Calculated properties

Cd2Co(BF4)2F6 (0001) surface (space group No. 147) by HSE06, as a correction to r2SCAN+rVV10 => ionisation energy by HSE06 12.51 eV, electron affinity by HSE06 at the most stable face 8.83 eV
ZnPd(BO3)2 (100) surface (space group No. 14) by HSE06, as a correction to r2SCAN+rVV10 => ionisation energy by HSE06 8.57 eV, electron affinity by HSE06 at the most stable face 6.36 eV
CrNb4V2SiO20 (space group Pm), (010) surface by HSE06, as a correction to r2SCAN+rVV10 (remark: a learned potential puts a cut that couldn't be used 0.21 J/m² lower) => ionisation energy by HSE06 9.43 eV, electron affinity by HSE06 at the most stable face 6.63 eV
NdRhO3 (100) surface (space group No. 62) by HSE06, as a correction to r2SCAN+rVV10 (remark: about 1.4 eV less on a face of like energy; 4f levels left out) => ionisation energy by HSE06 5.34 eV, electron affinity by HSE06 at the most stable face 2.70 eV
Cs3Li2MgPSeS (space group P21/m), (001) surface by HSE06, as a correction to r2SCAN+rVV10 => ionisation energy by HSE06 1.83 eV, electron affinity by HSE06 at the most stable face -0.65 eV
Cd(OH)F (010) surface (space group No. 19), against: Si by HSE06, as a correction to r2SCAN (remark: edges about 1.0 eV higher on a face of like energy) => ionisation energy by HSE06 8.16 eV, electron affinity by HSE06 4.37 eV
Hg2(HF)(OH)2F2 (space group P21), (001) surface by HSE06, as a correction to r2SCAN+rVV10 => ionisation energy by HSE06 7.70 eV, electron affinity by HSE06 at the most stable face 4.69 eV
Cu2HgSiTe3S (space group Cm), (11-2) surface by HSE06, as a correction to r2SCAN+rVV10 => ionisation energy by HSE06 5.18 eV, electron affinity by HSE06 at the most stable face 4.28 eV